{"compound": "HfOS (hafnium oxysulfide)", "space_group": "P213, #198", "system": "temperature: 300", "method": "Boltzmann equation in PET-MAD, on a structure that the potential relaxed and DFT didn't", "MLIP-BTE fraction of phonon thermal conductivity arising from intermode tunneling at 300 K [%]": 1.54, "relative weight of the four-phonon channel in the scattering of phonons that carry heat, from MLIP-based Boltzmann transport at 300 K [%]": 3.1, "phonon mean-free-path at a normalised accumulated thermal conductivity of 0.5 at 300 K (Peierls–Boltzmann equation, ML interatomic potential) [nm]": 44.7, "lattice contribution to the a-axis thermal conductivity at 300 K (MLFF + BTE) [W/(m·K)]": 8.83, "κ_ph,b (300 K, MLIP + BTE) [W/(m·K)]": 8.83, "lattice thermal conductivity κ_L in the c direction at 300 K from the phonon BTE with a machine learning interatomic potential [W/(m·K)]": 8.83}
{"compound": "NiO2 (nickel(IV) oxide)", "space_group": "Pa-3, #205", "system": "double counting: following, bands: r2scan, kelvin: 600, wavelength: 633", "method": "r²SCAN+DMFT at 600 K with no U on the anions, paramagnetic, at long wavelengths", "DMFT refractive index n in the long-wavelength limit": 1.97}
{"compound": "LaCdPO", "space_group": "P4/nmm, #129", "method": "r²SCAN", "modulus of elasticity in shear [GPa]": 37, "elastic modulus [GPa]": 96}
{"compound": "Nb5GeSb2", "space_group": "I4/mcm, #140", "system": "(321) facet", "method": "r²SCAN+rVV10", "work function [eV]": 4.57}
{"compound": "Pb2FeTaO6 (lead ferrotantalate)", "space_group": "I4mm, #107", "method": "HSE06", "net magnetic moment μ [μ_B/atom]": 0.00}
{"compound": "AlIr5V6O24", "space_group": "Imm2, #44", "method": "r²SCAN+U", "bulk modulus B_0 [GPa]": 112}
{"compound": "LaFe6Pd2TlSb24", "space_group": "Fd-3, #203", "method": "PBEsol", "net magnetic moment μ [μ_B/atom]": 0.00}
{"compound": "MgHgZn2Se4", "space_group": "I-42m, #121", "method": "strained cells' stresses (r²SCAN+rVV10)", "longitudinal elastic modulus (AMSET input) [GPa]": 87}